The (001) surface of Au (space group Fm-3m) (10.4 Å film) was studied in DFT (PBE), where its work function equals 5.06 eV. When the (001) surface of Au (Fm-3m) is measured, the work function is 5.47 eV (fcc, single crystal, (001) face).
A freestanding sheet of ScSbSe2Te (space group R3m) (number of layers: 2) was studied in DFT (LDA) (remark: doubtful), where its work function equals 6.27 eV.
Within DFT (PBE), a PdNiSi2(001) slab (space group P21/m) (17.5-Å-thick slab) is found to have a work function of 4.67 eV.
a Cu3Ni(111) slab (space group Pm-3m) (4.1-Å-thick slab) was studied in DFT (PBEsol), where its work function equals 5.01 eV.